DFT results

Sn$_3$SeS$_2$ (Pnma), temperature: 900, bands: hse06, carriers: electrons, doping: 19 by derived from AMSET without the carriers' screening of phonons (r2SCAN's bands fitted to HSE06's, with spin-orbit coupling), and from the phonons' Boltzmann equation (r2SCAN+rVV10) → dimensionless figure of merit at 900 K, optimised over electron concentration, with the phonon thermal conductivity scaled from 300 K 0.86